Computed values

Ga1 N1, phosphorus incorporated on the nitrogen sublattice paired with iron incorporated on the gallium sublattice (PN–FeGa), charge 0, spin 5/2, about C3v symmetry, nucleus: Fe with 3 N at 1.95 Å and 1 P at 2.25 Å, part of the defect and with the most spin; hybrid DFT (HSE06) (remark: transition-metal guests' couplings missed their lab check; the orbital term is left out, and may be large); ⁵⁷Fe hyperfine principal value of smallest magnitude: -12.9 MHz; principal value of A(⁵⁷Fe) with the middle absolute value: -12.9 MHz; largest-magnitude principal value of the ⁵⁷Fe hyperfine tensor: -14.4 MHz; core-polarization contribution to the ⁵⁷Fe isotropic hyperfine coupling constant: -26.2 MHz